Simulation summary

According to HSE06, SrIn2SnO6 [R-3, No. 148] has a theoretical VBM–CBM gap of 3.94 eV.
According to PBEsol, the (100) surface of InAl4As3Sb2 [C2] (14.1 Å film) has a surface energy γ of 1.06 J m-2.
At the PBEsol level, the (100) surface of MgIrZn2 [I4/mmm] (7.6 Å film) (remark: doubtful) shows a density of states within about 0.2 eV of the Fermi energy of 0.519 states/eV per atom.
At the HSE06 level, a neutral Al vacancy (V_Al) in UPd2Al3 [P6/mmm, No. 191] (supercell size: 36 atoms, reference: pure elements) (remark: not the ground state; doubtful: it includes the strain energy of another functional's geometry) shows a formation energy E_f of 2.29 eV.
At the HSE06 level, Zr6Pb2O [P4/mnc] shows a density of states within about 0.4 eV of the Fermi energy of 0.495 states/eV per atom.
According to r²SCAN, Mg substituting for Ir in D019 WIr3 [P63/mmc] (1 in 18) has a substitution energy of 0.79 eV.
According to r²SCAN, V4SiSb2 (101) [I4/mcm, No. 140] (8.4 Å thick) has an E_vac − E_F of 4.35 eV.
According to SevenNet-l3i5 (machine-learned potential), Cr substituting for W (next to 6 S) in WMoS2Se2 [P-6m2] (1 in 6) (remark: doubtful: it includes the strain energy of another functional's geometry) has a substitution energy of 0.91 eV.
According to HSE06, a neutral K-on-Cs antisite in Cs2KCdF6 [C2/m] (30-atom cell) (remark: doubtful: a missing or small moment may come from starting with too little spin, or none) has a density of states within about 0.4 eV of the Fermi energy of 0.537 states/eV per atom.
According to r²SCAN, Zr6RuIn (10-10) [R-3, No. 148] (11.7 Å thick) has a density of states within about 0.2 eV of the Fermi energy of 1.095 states/eV per atom.
According to PET-MAD-S 1.6 (machine-learned potential), TaPt2 (001) [I4/mmm, No. 139] (12.6 Å thick) has a surface energy γ of 2.34 J m-2.
At the r²SCAN level, Ni on the Co site (Ni_Co) in SrCo2Al9 [P6/mmm, No. 191] (1 out of 4) shows a substitution energy of 0.00 eV.
At the PBEsol level, Pd on the Au site (Pd_Au) in Mg4AuZn3 [R-3m, No. 166] (1 out of 4) shows a density of states within about 0.4 eV of the Fermi energy of 0.302 states/eV per atom.
According to HSE06, B on the Al site (B_Al) (site 1 of 4) in Al7PSb6 [I-4m2, No. 119] (1 out of 14) has a theoretical largest gap near E_F of 1.369 eV and a theoretical energy gap between occupied and unoccupied states of 1.369 eV.
At the PBEsol level, a neutral Ta vacancy (V_Ta) in KTaN2 [I-42d, No. 122] (supercell of 32 atoms) shows a net magnetic moment of the simulation cell (spin only) of 5 Bohr magnetons and a highest spin moment of any atom of 0.629 Bohr magnetons.
At the PBEsol+DMFT level, the (100) surface of CaCo2Sb2 [I4/mmm] (8.5 Å film) shows a max. long-lived d moment (PM state) of 1.102 Bohr magnetons, a largest instantaneous d-shell moment m_inst of 1.615 Bohr magnetons and a m*/m_band of 2.462.
According to MACE-MPA-0 (machine-learned potential), Fe substituting for Pt in HfPtSi [Pnma] (1 in 8) has a substitution energy of 1.13 eV.
According to r²SCAN, the (001) surface of Au3Cu2 [Immm] (15.0 Å film) has an average nearest-neighbor distance of 2.664 Å, a distance between the top and bottom atomic planes of the slab of 13.53 Å and a shortest interatomic distance of 2.646 Å.
At the HSE12s level, Ta substituting for Nb (site 1 of 3) in Nb5Ru [C2/m] (1 in 20) shows a density of states within about 0.4 eV of the Fermi energy of 0.705 states/eV per atom.
According to SOGGA, BaMg2CuIn [Fmm2, No. 42] (remark: doubtful: the cell's symmetry or starting geometry may have kept it from a lower structure) has a density of states within about 0.4 eV of the Fermi energy of 0.739 states/eV per atom.
At the PBEsol level, Li substituting for Cu (site 1 of 3) in γ-CuMoO4 [P-1] (1 in 6) shows a theoretical energy gap between occupied and unoccupied states of 0.062 eV.
According to r²SCAN, Ge substituting for Ga in ScGaAl2N4 [Cmmm] (1 in 4) (remark: doubtful) has a net magnetic moment of the simulation cell (spin only) of 0.067 Bohr magnetons and a highest spin moment of any atom of 0.044 Bohr magnetons.
According to LDA, a sheet of Zr3NbTe8 [R-3m] (2 layers) (remark: doubtful) has an E_vac − E_F of 5.00 eV.
At the r2SCAN+D3(BJ) level, Sc6Se2S3 (010) [C2/m, No. 12] (16.4 Å thick) shows a theoretical VBM–CBM gap of 0.00 eV.